DFT results

According to r2SCAN, against HSE06's band edges, the point defect H_{i} in Ag3SbSe4 (space group I-42m, tetragonal) has a formation energy of H_i⁺ at the VBM of 0.74 eV.
At the r2SCAN+rVV10, against HSE06's band edges level, interstitial H in Ag2HgGeTeS3 (space group Cm) shows a formation energy of H_i⁺ at the VBM of 0.60 eV.
At the r2SCAN+rVV10, against HSE06's band edges level, the point defect H_{i} in In4SbAs3 (space group P-43m, cubic) shows a formation energy of H_i⁺ at the VBM of 1.24 eV.
At the r2SCAN, against HSE06's band edges level, the point defect H_{i} in AgCuGa2O4 (space group P-6m2, hexagonal) shows a formation energy of H_i⁺ at the VBM of 0.39 eV.